Computed values

Q: What does r²SCAN (VASP, relaxed) give for arsenic replacing silicon at site 2 (surrounded by 2 Ti and 2 Si) in atomic plane 1 of sample 10 of an amorphous Ti0.50Si0.50 contact on silicon?
A: The segregation energy from the bulk is -1.13 eV, the shift of the electron barrier is -0.048 eV and the volume added by the dopant is -1.82 Å³.

Q: What does r²SCAN (our DFT code, on VASP's structure) give for B for Si in the film (site 1, with 2 Ti and 4 Si as neighbours) at a contact of amorphous Ti0.50Si0.50 on Si, wide sample 4?
A: The segregation energy from the bulk is -1.08 eV and the shift of the electron barrier is 0.004 eV.